Simulation summary

compound	case	method	remark	P.E. w.r.t. the resting slab and a non-interacting projectile [eV]
uncovered Pt(111) substrate	one impact of a neutral 6.8 eV Xe atom, configuration of maximum force on the projectile, approach at 45° from perpendicular, extrapolated incoming path passing two first-layer Pt atoms at 0.92 and 1.05 Å, target temperature 0 K	PBEsol on r2SCAN geometries	not checked against measurements; one trajectory, not a mean	2.80
uncovered W(100) substrate	one impact of a neutral 15 eV He atom, incident along the normal, on a line that passes 1.16 Å from W at the top and 1.63 Å from W at the top, slab at 0 K, at the moment of the greatest force on the projectile	RPBE on r2SCAN geometries	not checked against measurements; one trajectory, not a mean	12.18
monolayer of MoS2	one impact of a neutral 5 eV H atom, incident along the normal, on a line that passes 1.44 Å from S at the top and 1.89 Å from S at the top, slab at 0 K, at the moment of the greatest force on the projectile	HSE06 on r2SCAN geometries	not checked against measurements; one trajectory, not a mean	0.51
amorphous SiO$_{2}$ slab bearing 1.4 free OH groups per square nanometer	one impact of a neutral 5 eV H atom, incident along the normal, on a line that passes 0.34 Å from O 0.6 Å below the top and 1.46 Å from Si 1.2 Å below the top, slab at 0 K, at the moment of the greatest force on the projectile	PBEsol on r2SCAN geometries	not checked against measurements; one trajectory, not a mean; a learned potential made the glass	3.53